gaseous BH2(SiMe3)⁻, doublet, anion of: (trimethylsilyl)borane
functional: ωB97X-D3(BJ)
Hirshfeld partial charge on boron: -0.33 e
Hirshfeld partial charge of each terminal H ligand at the B center: -0.14 e
Hirshfeld charge on the trimethylsilyl ligand: -0.40 e
unpaired spin population on boron from Hirshfeld analysis: 0.63
spin population (Hirshfeld) of each terminal hydrogen attached to the central boron: 0.05
Hirshfeld spin population on the trimethylsilyl ligand: 0.27

Sn at the coincidence interface of Cu(111) with Ti-terminated TiN(111), one solute atom per 0.66 nm², matched at 4:3 surface cells, rotated by 30°, TiN strained by -2.4% and -2.4%
functional: r²SCAN
remark: not checked against measurements; an idealized interface, with no sites tried inside the TiN; the conductor would break within itself first
free-surface segregation energy of a solute from a substitutional site in bulk Cu to the Cu fracture surface (negative if bound): -1.51 eV

gas-phase reaction Sn(OMe)2 → SnH(OMe) + HCHO
functional: CCSD(T)//PBE0-D3(BJ)
remark: not checked against measurements
heat of reaction at 298 K (ΔH, negative if exothermic): 171.4 kJ/mol

dissociative electron attachment to gas-phase CHBrI$_{2}$ yielding CBrI$_{2}$⁻ + H
functional: CCSD(T)//ωB97X-D3(BJ)
remark: not checked against measurements
thermodynamic threshold (T = 0 K): 1.45 eV

tetragonal titanium aluminide in P4/mmm, freestanding 0.92 nm thick membrane with (111) surface orientation, made, indices of the four-atom cell, 4 atomic layers, 300 K, current along [11-2]
functional: PBEsol on rescaled r2SCAN geometries
remark: not checked against measurements; functionals differ widely on its moments
ballistic electrical conductance per unit width with a rigid -0.2 eV shift of the Fermi level: 6.95 G₀/nm
ballistic electrical conductance per unit width with a rigid -0.1 eV shift of the Fermi level: 7.01 G₀/nm
ballistic electrical conductance per unit width with a rigid +0.1 eV shift of the Fermi level: 6.06 G₀/nm
ballistic electrical conductance per unit width with a rigid +0.2 eV shift of the Fermi level: 6.54 G₀/nm

Cu_Si in NbSi$_{2}$(10$\bar{1}$2) (Si termination, depth 1.9 Å)
functional: BEEF-vdW on rescaled rev-vdW-DF2 geometries
remark: the same calculation in rev-vdW-DF2 missed its lab check on pure metals
substitution energy E$_{sub}$ (Cu on the Si site, elemental solid reference states): 1.57 eV
energy of segregation from the corresponding site 4.1 Å deep to this site (negative if favorable): 0.02 eV

Ta in Im-3m, Os on Ta's site
functional: RPBE + defect scattering theory
residual resistivity per atomic percent in the dilute limit: 1.75 μΩ cm per at.%

gaseous AsFCl, name: chlorofluoroarsenic
functional: ωB97M-V//ωB97X-D3(BJ)
weight of As-centered 4p orbitals in the vertical-ionization hole orbital: 77 %
weight of Cl-centered 3p orbitals in the vertical-ionization hole orbital: 13 %
weight of F-centered 2p orbitals in the vertical-ionization hole orbital: 7 %
root-mean-square orbital radius r$_{rms}$ of the electron removed by vertical ionization: 1.6 Å

H-transfer step from adsorbed CH$_{3}$C(CH)OH to the Cu(111) surface, CH$_{3}$C(CH)OH* → CH$_{3}$C(C)OH* + H*
functional: optB88-vdW//rev-vdW-DF2
remark: the same calculation in rev-vdW-DF2 missed its lab check
activation energy from the adsorbed reactant: 1.00 eV

a free-standing (011) film of 7 cation layers cut from antipolar orthorhombic (Pbca) Hf0.5Zr0.5O2, indexed on a 10.0 × 5.2 × 5.1 Å cell, Hf and Zr in alternate planes, bare
functional: one-shot HSE06 on r2SCAN+rVV10 orbitals and geometries
remark: not checked against measurements; the k-mesh can miss a band edge
ionisation energy I measured to the upper of the slab's two vacuum levels: 7.43 eV
lower of the two faces' vacuum levels minus the valence band edge energy: 7.40 eV
depth of the conduction band minimum below the higher of the two surface vacuum levels: 1.96 eV
electron affinity (EA) on the lower-vacuum-level side: 1.92 eV
theoretical energy gap (counting any surface states): 5.48 eV

bare (110) face of molybdenum, reaction Hf(OiPr)4 → Hf(OiPr)3* + OiPr* (Hf(OiPr)4 = tetraisopropoxohafnium), 1.54 nm² cell
functional: r2SCAN+rVV10
Hf–O separation at the saddle point for the bond that breaks: 2.82 Å
lower bound on the imaginary frequency of the transition state: 158 cm⁻¹

hexagonal ruthenium in P6$_{3}$/mmc, under a constant hydrostatic tension of 2 GPa, in tension along [0001], other stresses relaxed, stress and strain counted from the hydrostatic state
functional: r²SCAN
remark: past the first instability in r2SCAN
lowest phonon frequency at 7.5% tensile strain (small-supercell wavevectors, translational modes excluded, negative if imaginary): -1.33 THz
lowest phonon frequency at 10% tensile strain (small-supercell wavevectors, translational modes excluded, negative if imaginary): -3.19 THz
lowest phonon frequency at 15% tensile strain (small-supercell wavevectors, translational modes excluded, negative if imaginary): -4.73 THz

cubic aluminum in Fm$\bar{3}$m, in shear on (001) along [110], other stresses relaxed
functional: RPBE
remark: the same calculation in r2SCAN missed its lab check; in r2SCAN an instability sets in before the peak
τ$_{ideal}$ (true shear stress, first peak): 4.67 GPa

hexagonal niobium nitride in P$\bar{6}$m2, Ru-for-N substitution
functional: optB86b-vdW on r2SCAN geometries
remark: not checked against measurements; may not be converged with the cell's size
heat of solution of ruthenium (references: bulk Ru, N$_{2}$): 9.93 eV

hydrogenated amorphous silicon carbonitride (SiCN:H) with 21% H (modelled as Si46N32C26H28), one Kr atom, at one cell's lowest site, centred 2.08 Å from the nearest atom of the undisturbed glass, closest contact Kr to H 2.63 Å
functional: r2SCAN+rVV10
remark: not checked against measurements; the glass is a bond-switching model; bonds of the glass change
solution energy (relative to the free gas, negative if bound): -0.15 eV
zero-point correction to the dissolution energy: 0.01 eV

a 2-atom Co cluster on chlorinated monoclinic HfO2(-111), with 2.3 terminal Cl and 6.9 bridging Cl per nm², lowest form found, including any reaction with the surface
functional: HSE06+D3(BJ)//r2SCAN+rVV10
remark: the same calculation in r2SCAN+rVV10 missed its lab check; it reacts with the surface, and a lower structure may well be missing; the program warned about an electronic state
energy per atom to break the cluster up completely into isolated adatoms on the surface: 0.17 eV